tetragonal TlAlP$_2$ (thallium aluminum phosphide) (space group I$\bar{4}$2d) was studied in r2SCAN, where its volume equals 24 Å³ per atom.
cubic intermetallic Fe$_7$Sn (space group Im$\bar{3}$m) was studied in r2SCAN, where its net moment equals 2.3 μB per atom.
Within r2SCAN+rVV10, LiHfRhSn (space group F-43m) is found to have a density of 10.38 g/cm³, an energy above competing phases of -79 meV/atom and a cohesive energy of 5.18 eV/atom.
orthorhombic intermetallic W$_5$NiIr$_4$ (space group Pmma) (gap: HSE06) was studied in r2SCAN, with independent particles, where its thickness for an optical density of 3 at 193 nm equals 37 nm, its film's refractive index n at 193 nm equals 1.49 and its film's extinction coefficient k at 193 nm equals 2.90.